Computed values

| crystal | space group | case | method | remark | result |
|---|---|---|---|---|---|
| ordered Mg0.5Hg0.5S | Pmc2_1 | - | SOGGA11 | - | elastic Debye temperature 214.1 K |
| calcium manganese arsenide (CaMn2As2) | P-3m1 | - | TM | not the ground state | density of states within about 0.2 eV of the Fermi level 0.703 states/eV per atom; spin polarisation near the Fermi level -12.39 %; largest spin moment on one atom 2.689 μB |
| tin beryllium selenide (SnBeSe2) | P6_3mc | - | BEEF-vdW | - | energy of formation -0.47 eV/atom |
| hafnium tungsten nitride (Hf2WN) | Immm | - | HSE06 | without LO-TO splitting | top optical phonon 753 cm-1 |
| intermetallic La2CuZnAl6 | P4mm | - | PET-OMat-S (machine-learned potential) | - | lowest optical phonon at the zone centre (negative if imaginary) 80.44 cm⁻¹ |
| tantalum vanadium carbide (TaV2C2) | Immm | - | SevenNet-l3i5 (machine-learned potential) | - | shear modulus (Hill average) 103.0 GPa; Young's modulus (Hill average) 272.3 GPa; Poisson's ratio (Hill average) 0.321; longitudinal speed of sound in a polycrystal 6.638 km/s; transverse speed of sound in a polycrystal 3.406 km/s; elastic Debye temperature 503.6 K |
| ordered PbSi1.5Ge2.5 | R3m | - | r²SCAN | - | density 5.689 g/cm³; mean distance to the nearest neighbour 2.461 Å; lattice constant a 4.121 Å; lattice constant c 51.30 Å; mean distance from the Pb site to its 4 nearest neighbours 2.660 Å |
| zirconium titanium zinc silicide (Zr3Ti3Zn2Si) | P-62m | - | r²SCAN | - | density 5.860 g/cm³; mean distance to the nearest neighbour 2.712 Å; lattice constant a 7.334 Å; lattice constant c 3.504 Å; mean distance from the Zn site to its 9 nearest neighbours 2.825 Å |
| hafnium ruthenium boride (HfRu2B2) | I4/mmm | at 12 GPa | LDA | - | density of states within about 0.2 eV of the Fermi level 0.564 states/eV per atom |
| rubidium strontium rhodium fluoride (RbSrRhF6) | P312 | - | PBEsol | - | bulk modulus 53 GPa |
| Al1 As1 O6 Sr2 | Fm-3m | - | HSE06 | - | energy of formation -2.51 eV/atom |
| intermetallic Pd4Zn3Al | I4/mmm | - | TM | doubtful: the cell isn't fully relaxed | density of states within about 0.2 eV of the Fermi level 0.348 states/eV per atom |
| molybdenum platinum selenide (Mo3PtSe8) | R-3 | - | PBEsol | - | transverse speed of sound in a polycrystal 2.768 km/s; elastic Debye temperature 343.7 K |
| Al1 As4 Ga6 P3 | R3m | - | r²SCAN | without LO-TO splitting | top optical phonon 391 cm-1 |
| Ca4 H1 I1 P2 | R-3m | - | r2SCAN+SOC | - | energy of formation -1.33 eV/atom |
| lithium barium bismuth arsenide (Li2Ba2BiAs) | P-6m2 | - | r²SCAN | doubtful | mean electron mass 0.39 m_e |